compound & method & result \\
\hline
P63/mmc InGaO3(11-20) on Pm-3m SrZrO3(100) & r2SCAN+rVV10 with HSE06 band edges & E$_{v}$(InGaO$_{3}$) - E$_{v}$(SrZrO$_{3}$) 0.48 eV; E$_{c}$(InGaO$_{3}$) - E$_{c}$(SrZrO$_{3}$) -1.07 eV \\
Bi$_{2}$MoO$_{6}$(110) [Pca2$_{1}$] covered by AlInN$_{2}$(100) [Pmc2$_{1}$] [wurtzite (11-20)] & r2SCAN+rVV10 with HSE06 band edges & E$_{v}$(AlInN$_{2}$) - E$_{v}$(Bi$_{2}$MoO$_{6}$) 0.72 eV; E$_{c}$(AlInN$_{2}$) - E$_{c}$(Bi$_{2}$MoO$_{6}$) 0.19 eV \\